Task: estimate the a mean-field microkinetic model on r2SCAN+rVV10//rev-vdW-DF2 (worse than guessing on published processes) result for thermal ALD of NiSi on Ni/Si-terminated NiSi(111) from Ni(CH2CHCH2)Cp, then Si2Cl6, then H2 (doses: 10 Pa for 2 s then 100 Pa for 10 s then 100 Pa for 10 s, with 5 s purges) (remark: this model missed its lab check; the model has no sink for the precursor's carbon, so any that stays limits growth; no growth of NiSi, with solid C favoured; that may be false, as this functional puts deposition too far uphill; not yet steady).
Answer: net Ni loading per cycle at T = 100 °C 0.00 atoms/nm², net Si loading per cycle at T = 100 °C 0.00 atoms/nm², net Ni loading per cycle at T = 300 °C 0.018 atoms/nm², net Si loading per cycle at T = 300 °C 0.00 atoms/nm², net Ni loading per cycle at T = 400 °C 0.12 atoms/nm² and net Si loading per cycle at T = 400 °C 0.00 atoms/nm²

Task: estimate the a mean-field microkinetic model on r2SCAN+rVV10//rev-vdW-DF2 (worse than guessing on published processes) result for thermal ALD of Ni2Si on Ni-terminated δ-Ni2Si(100) (axes b < a < c) from NiCl2, then SiH3CH3 (doses: 10 Pa for 2 s then 100 Pa for 10 s, with 5 s purges) (remark: this model missed its lab check; growth from the precursor alone may be false; some by-products' volatility is assumed; saturation is unsure, as dense layers rebuild the surface; self-limited growth, off the film's composition; the amount may depend on the film's assumed reach).
Answer: net Ni loading per cycle at T = 100 °C 22 atoms/nm² and net Si loading per cycle at T = 100 °C 43 atoms/nm²

Task: estimate the a mean-field microkinetic model on RPBE//rev-vdW-DF2 (worse than guessing on published processes) result for thermal ALD of NiSi2 on Si-terminated NiSi2(111) from Ni(CH2CHCH2)2, then SiH4 (doses: 10 Pa for 2 s then 100 Pa for 10 s, with 5 s purges) (remark: this model missed its lab check; growth from the precursor alone may be false; the model has no sink for the precursor's carbon, so any that stays limits growth; saturation is unsure, as dense layers rebuild the surface; unlimited, CVD-like growth from an endless supply of gas, off the film's composition, with solid C favoured).
Answer: net Ni loading per cycle at T = 300 °C 12 atoms/nm² and net Si loading per cycle at T = 300 °C 0.00 atoms/nm²